Computed values

Crystal; Space group; Functional; Result; expt.
YbGa₂Se₄; Cccm, no. 66; r2SCAN+rVV10; "permittivity at 633 nm (ε1) 7.9; permittivity at 633 nm (ε2) 0.96"; -
CuCr₂O₄H; P6̄m2, no. 187; r2SCAN+U; "electrons per atom (filled shells, H 1s) 0.4; band centre from the valence band top (filled shells, H 1s) -8.09 eV"; -
La₃Zn₃Al₈; Immm, no. 71; DFT-r2SCAN; "plasma frequency 3.45 eV; rms Fermi velocity 4.81 ×10⁵ m/s; resistivity times mean free path 21.7 ×10⁻¹⁶ Ω m²; lowest plasma frequency 3.12 eV; highest plasma frequency 3.74 eV; resistivity times mean free path along best axis 19.7 ×10⁻¹⁶ Ω m²"; -
Na₂NdYSe₄; P2/m, no. 10; r2SCAN+rVV10; distance to the next valence band 0.00 eV; -
MgCoMnF₆; P3̄1c, no. 163; r2SCAN+U; "hole mass (in the ab plane) 11 m_e; hole mass (along c) 3.4 m_e"; -
Mg2Pd3Sn3; P63/mcm; DFT-r2SCAN; states at Fermi level with spin-orbit coupling 0.36 per eV per atom; -
Mn₃TeO₈; Cmc2₁, no. 36; DFT-HSE06; sizes of the largest moments within atomic spheres (Mn) 3.31 μB; -
BaMg2InGe; I4mm; DFT-r2SCAN; "mean Bader basin volume (Ba) 29.1 Å³; mean Bader basin volume (Mg) 9.0 Å³; mean Bader basin volume (In) 45.8 Å³; mean Bader basin volume (Ge) 42.8 Å³"; -
V₃MoRh₄; Pmma, no. 51; DFT-r2SCAN; volume 13.8 Å³/atom; -
Cs₂Ce₂PuSe₆; C2/m, no. 12; r2SCAN+rVV10; formation energy -1.90 eV/atom; -
Li4Ag3SrF12; Im-3; DFT-r2SCAN; magnetisation 0.16 T; -
SrGdAuTe₃; Cmcm, no. 63; r2SCAN+rVV10; "band centre from the valence band top (filled shells, Te 5s) -11.24 eV; electrons per atom (filled shells, Te 5p) 4.8; band centre from the valence band top (filled shells, Te 5p) -2.67 eV"; -
RhSbS; P2₁3, no. 198; DFT-r2SCAN; "shear modulus 81.0 GPa; Young's modulus 201 GPa; Poisson ratio 0.24; density 7.63 g/cm³; hydrostatic bulk modulus 131 GPa; universal anisotropy index 0.20"; density = 7.79 g/cm³ (pyrite type, 298 K, ordered, X-ray density)
YZnF₆; Fm3̄m, no. 225; DFT-r2SCAN; "mean Bader basin volume (Y) 12.5 Å³; mean Bader basin volume (Zn) 7.2 Å³; mean Bader basin volume (F) 16.7 Å³"; -
MgCl₂·4H₂O; Pbcn, no. 60; r2SCAN+rVV10 shifted to the HSE06 gap; "refractive index at long wavelengths 1.55; electronic permittivity 2.39; refractive index at 589 nm 1.56; birefringence at long wavelengths 0.054; birefringence at 589 nm 0.056; Abbe number 61"; -
CsRbYb2P2; P4mm; r2SCAN+rVV10; "nearest neighbours (Yb–P) 2.83 Å; nearest neighbours (Cs–P) 3.56 Å; nearest neighbours (Rb–P) 3.57 Å"; -
CaNp2Cl8; C2/m; r2SCAN+rVV10 shifted to the HSE06 gap; "refractive index at 589 nm (at 36° from c) 1.81; refractive index at 589 nm (at 36° from a) 1.87; refractive index at 589 nm (along b) 1.96"; -
Sr(H2PO2)2; C2/c; r2SCAN+rVV10; "mean Bader basin volume (Sr) 16.6 Å³; mean Bader basin volume (H) 9.9 Å³; mean Bader basin volume (P) 4.6 Å³; mean Bader basin volume (O) 16.4 Å³"; -
Li₂La₂Rh₄B; I4/mmm, no. 139; DFT-r2SCAN; "electrons per atom (filled shells, La 5d) 2.3; band centre from the Fermi level (filled shells, La 5d) -2.61 eV; electrons per atom (filled shells, La 4f) 0.3; band centre from the Fermi level (filled shells, La 4f) -1.95 eV; electrons per atom (filled shells, Rh 4d) 8.4; band centre from the Fermi level (filled shells, Rh 4d) -2.43 eV"; -
ordered Rb₀.₅Na₁.₅AgSb; Pm, no. 6; r2SCAN+rVV10; "electrons per atom (filled shells, Rb 4p) 6.0; band centre from the valence band top (filled shells, Rb 4p) -11.52 eV; electrons per atom (filled shells, Ag 4d) 9.9; band centre from the valence band top (filled shells, Ag 4d) -4.17 eV; electrons per atom (filled shells, Sb 5s) 1.7; band centre from the valence band top (filled shells, Sb 5s) -8.36 eV"; -
LaAcSn₆; P4/mmm, no. 123; DFT-r2SCAN; "interband ε2 (0.5 eV) 87; interband ε2 (0.75 eV) 41; interband ε2 (1 eV) 44; interband ε2 (1.25 eV) 37; interband ε2 (1.5 eV) 30; interband ε2 (2 eV) 19"; -
InAsSe₃S; P1, no. 1; r2SCAN+SOC; "valence spin splitting 19 meV; valence spin splitting coefficient α 0.33 eV Å; conduction spin splitting 0.00 meV; conduction spin splitting coefficient α 0.08 eV Å"; -
CdGa₄Sb₄S; R3m, no. 160; r2SCAN+rVV10; distance to the next valence band 0.00 eV; -
ZnVO₃; P1̄, no. 2; r2SCAN+U; "elastic constant (C24) 28.4 GPa; elastic constant (C25) -36.9 GPa; elastic constant (C26) 6.3 GPa; elastic constant (C34) 26.8 GPa; elastic constant (C35) -52.7 GPa; elastic constant (C36) -2.2 GPa"; -